Simulation summary

At the r2SCAN level, Mg2VIr3 in #65 shows a shear modulus of 105 GPa, a Young's modulus of 266 GPa, a Poisson ratio of 0.27, a density of 13.1 g/cm³, a hydrostatic bulk modulus of 189 GPa and a universal anisotropy index of 0.24.

According to r2SCAN, Zr3NiIrAuZn3 in #174 has a mean Bader basin volume (Zr) of 14.1 Å³, a mean Bader basin volume (Ni) of 18.1 Å³, a mean Bader basin volume (Ir) of 24.3 Å³, a mean Bader basin volume (Au) of 22.7 Å³ and a mean Bader basin volume (Zn) of 14.9 Å³.

According to r2SCAN+rVV10, C22H28Br2N4O2PdS2 in #2 has a nearest neighbours (Pd–S) of 2.32 Å and a nearest neighbours (H–Br) of 2.34 Å.

At the r2SCAN level, HfTi2Pd9 in P4/mmm shows a states at Fermi level with spin-orbit coupling of 0.29 per eV per atom.

At the r2SCAN level, W2Fe in #140 shows an interband ε2 (3 eV) of 25 and an interband ε2 (5 eV) of 16.

At the r2SCAN level, Cs2AgSrF6 in #139 shows a distance to the next valence band of its spin of 0.37 eV.

At the r2SCAN level, MnAuAl in #194 shows a permittivity at 633 nm (ε1) of 3.6 and a permittivity at 633 nm (ε2) of 22.

According to r2SCAN, YMg2Pd3 in #123 has a permittivity at 633 nm (ε1) of -7.3 and a permittivity at 633 nm (ε2) of 9.1.

According to r2SCAN, Ti2Fe2Co2InGa in #115 has an elastic constant (C11) of 267 GPa, an elastic constant (C12) of 49.6 GPa, an elastic constant (C13) of 96.9 GPa, an elastic constant (C33) of 236 GPa, an elastic constant (C44) of 106 GPa and an elastic constant (C66) of 52.6 GPa.

According to r2SCAN+rVV10, MnTaS4 in #10 has an electrons per atom (filled shells, Mn 3d) of 5.3, a band centre from the Fermi level (filled shells, Mn 3d) of -3.73 eV, an electrons per atom (filled shells, Ta 5d) of 3.6, an electrons per atom (filled shells, S 3p) of 4.5 and a band centre from the Fermi level (filled shells, S 3p) of -3.55 eV.

According to r2SCAN, Ti4AuPN2 in #187 (remark: metallic, and in good metals electrons carry most of the heat) has a bulk over shear modulus of 1.99, a longitudinal sound speed of 6.69 km/s, a transverse sound speed of 3.67 km/s, a mean sound speed of 4.09 km/s, a Debye temperature of 522 K and a minimum lattice thermal conductivity of 1.4 W/(m K).

According to r2SCAN, TiFe3Rh4 in #123 has a states at the Fermi level per eV per atom of its element (Ti 3d) of 0.84, a states at the Fermi level per eV per atom of its element (Fe 3d) of 1.50 and a states at the Fermi level per eV per atom of its element (Rh 4d) of 0.44.